First-principles data

When Ti6ReMoNi4 (I4/mmm) is calculated with DFT-r2SCAN, the volume is 14 Å³ per atom.

When MnGa12 (Im-3) is calculated with DFT-HSE06, the electronic DOS in a window of about ±0.4 eV centered on the Fermi energy is 0.345 states/eV per atom, the degree of spin polarisation around E$_{F}$ is -7.87 % and the highest spin magnetic moment among all atomic sites is 4.133 Bohr magnetons.

We ran rVV10 on Ge$_{3}$In$_{2}$S$_{6}$ (R3m) and found that its bulk modulus is 40 GPa.

When Zr$_{2}$VGa$_{3}$ (R-3m) is calculated with DFT-r2SCAN (remark: without LO-TO splitting), the highest phonon wavenumber at q = 0 (without LO–TO splitting) is 365 1/cm.

We ran rMS-RPBEl on VSb4 (C2/c) (remark: doubtful: it relaxed to a cell whose proportions differ from the given one's by over 8%) and found that its net magnetic moment μ is 0.6 μB per atom.

We ran PET-OMat-S+D3(BJ) (machine-learned potential) on MgZnHfO$_{4}$ (Imma) (remark: without LO-TO splitting) and found that its highest phonon wavenumber at q = 0 (without LO–TO splitting) is 673 1/cm.

We ran PBEsol+U on Na$_{2}$SnO$_{3}$ (C2/c) and found that its calculated direct gap E$_{g}$,dir is 2.016 eV.

We ran DFT-r2SCAN on CaGa$_{4}$ (I4/mmm) and found that its volume is 20 Å³ per atom.